(0001) surface of wurtzite CoO bearing 5.7 bridging OH groups per square nanometre, representing cobalt native oxide, reaction MoOF4 → MoOF3* + F*, 1.40 nm² cell; rev-vdW-DF2//r2SCAN+rVV10 (remark: r2SCAN+rVV10 missed its lab check on barriers; a higher saddle may lie on the way; includes a rearrangement of the surface; other bonds change too; this method nearly closes the oxide's gap); energy barrier with respect to the adsorbed state 0.65 eV
InGaZnO4 in a low-density amorphous state at 4.75 g/cm³, In atom (neighbours O at 1.99, 2.03, 2.07 and 2.15 Å; nearest metal Ga at 2.90 Å; 4.58 Å from the defect) at an O vacancy (charge +1; the missing O was bonded to 1 In, 1 Ga and 1 Zn; nearest metals Zn at 1.9 Å, In at 2.1 Å, Ga at 2.1 Å, Ga at 3.1 Å and Zn at 3.7 Å); LAK on r2SCAN geometries (remark: not checked against measurements; a learned potential made the glass; the isotropic part lacks core polarization; this form is never the stable one in HSE06); ¹¹⁵In isotropic hyperfine coupling constant 31.1 MHz; ¹¹⁵In hyperfine coupling tensor principal component (smallest in magnitude) 28.5 MHz; ¹¹⁵In A-tensor principal value (middle by absolute value) 29.8 MHz; ¹¹⁵In hyperfine coupling tensor principal component (largest in magnitude) 34.9 MHz
OH-terminated α-cristobalite SiO2(101), 4.9 single SiOH/nm², reaction O-SiMe3* + Si2Cl6 → O-Si(SiCl3)Cl2* + SiMe3Cl (inhibitor's displacement; following O-H* + SiMe3(NMe2) → O-SiMe3* + HNMe2; the grafted Si is bonded to one O of the surface; SiCl3 = trichlorosilyl), 1.63 nm² cell; transition-state theory on rev-vdW-DF2//r2SCAN+rVV10 (remark: not checked against measurements); log10 k (s⁻¹) for barrier crossing from the adsorbed state, 100 °C -28.2; log10 k (s⁻¹) for barrier crossing from the adsorbed state, 200 °C -20.1; log10 k (s⁻¹) for barrier crossing from the adsorbed state, 300 °C -14.8; log10 k (s⁻¹) for barrier crossing from the adsorbed state, 400 °C -11.1
pseudomorphic Co/Al(100), 1 monolayer; r2SCAN+rVV10; work function (WF) 4.14 eV; shortest interfacial bond length to substrate Al 2.51 Å; abs(m_s) per atom in the topmost layer, Hirshfeld partitioning 1.72 Bohr magnetons; d-band centre of the outermost atomic layer, referenced to the Fermi energy -1.58 eV
Si0.5Ge0.5(100)-(2×1), with one H on each dimer atom, etch step (*Ge)(*GeH)(*Si)SiH + HF(g) → (*Ge)(*GeH)(*Si)SiF + H2(g) (HF replacing H), at a site where one Si atom starts bonded to H at 1.49, Si at 2.36, Ge at 2.40, Ge at 2.45 Å, 1.22 nm² cell; ωB97M-V//r2SCAN+rVV10 with a CCSD(T) cluster correction (remark: r2SCAN+rVV10 missed its lab check on barriers; one random arrangement of the alloy); reaction barrier with respect to the adsorbed reactant 1.62 eV; transition-state energy vs. reactants at infinite separation 1.43 eV; transition-state energy relative to the adsorbed products 2.43 eV; E_a,overall (largest rise from any state to a later one, incl. desorption) 1.62 eV
bare Ru(0001), reaction C2F3O2* → CF3* + CO2 at a full inhibitor layer of CF3COOH (bound by CF3COOH → C2O2F3* + ½ H2; 6.3 per nm²), 1.57 nm² cell; optB88-vdW//r2SCAN+rVV10 (remark: r2SCAN+rVV10 missed its lab check on layers' densities and losses; other bonds change too; the gaseous product is hardly bound there); reaction energy to the adsorbed products 1.64 eV
aluminum-doped HfO2, antipolar orthorhombic phase (Pbca), 6.25% of cation sites doped, 1.56% of oxygen sites vacant as compensation, clamped to the polar phase's (001) plane at +3% biaxial strain, in its own lowest orientation, one quasi-random Hf30Al2O63 cell; r2SCAN+rVV10 (remark: not checked against measurements); total energy referenced to the monoclinic film 101.9 meV per formula unit
NH2⁻ formation from MoO2(NH2) by gas-phase DEA with loss of neutral MoO2; ωB97M-V//ωB97X-D3(BJ) (remark: not checked against measurements); reaction threshold energy from thermochemistry at 0 K 3.52 eV
the gas-phase dissociative ionization e⁻ + AlH2(SiH3) → AlH2 + SiH3⁺ + 2 e⁻; PBE0-D3(BJ)//ωB97X-D3(BJ) (remark: not checked against measurements); reaction threshold energy from thermochemistry at 0 K 11.08 eV
amorphous ternary oxide containing indium and zinc in a mole ratio of 5 to 1, In atom (bonded to 6 O; to 5 O without the defect; 3.30 Å from the defect) at an O vacancy holding one H (charge +1; as H on metal; the missing O was bonded to 3 In and 1 Zn; nearest metals In at 2.0 Å, Zn at 2.5 Å, In at 2.6 Å, In at 2.8 Å and In at 3.0 Å); DFT (r2SCAN) (remark: not checked against measurements; a learned potential made the glass; without the cell's charged background, about 0.2 eV higher per unit of positive charge; with the core hole its sign may differ); In 1s binding energy shift in the initial-state approximation, relative to the In mean in the pristine film 0.36 eV; initial-state ΔBE(In 1s) vs. the same atom without the defect 0.10 eV
TiN (100), bare, reaction [C4H10O3P]* + Mo(cht)(CO)3 → [C4H10O3P]Mo(cht)(CO)2* + CO (Mo(cht)(CO)3 = tricarbonyl(cycloheptatriene)molybdenum) at a full inhibitor layer of butylphosphonic acid (bound by BuPO3H2 → PC4H10O3* + ½ H2; 5.6 per nm²), less one molecule per cell,, 1.78 nm² cell, gas at 10 Pa; transition-state theory on optB88-vdW//r2SCAN+rVV10 (remark: not checked against measurements; a higher saddle may lie on the way; a spectator ligand has slipped on or left its metal; with estimated vibrations); lg(k_rev/s⁻¹), T = 250 °C 9.3; decadic logarithm of the reaction probability per incident molecule at 250 °C -34.1
amorphous Al2O3 with 7.2 OH per nm², reaction O-H* + MoCp2H2 → O-MoH2(C5H5)* + CpH (MoCp2H2 = bis(cyclopentadienyl)dihydridomolybdenum) at a full inhibitor layer of aniline (bound by aniline + OH* → C6H6N* + H2O; 4.5 per nm²), 1.11 nm² cell, gas at 10 Pa; transition-state theory on HSE06-D3(BJ)//r2SCAN+rVV10 (remark: not checked against measurements; from a constrained structure, not a true saddle; one patch of a glass that a learned potential made; the final products' energy is unknown; the slab has a lower form; with estimated vibrations); log10 of the site-normalised net rate (s⁻¹) at 150 °C, parallel reactions not considered -85.2; log10 of the site-normalised net rate (s⁻¹) at 250 °C, parallel reactions not considered -69.1; log10 of the site-normalised net rate (s⁻¹) at 350 °C, parallel reactions not considered -58.1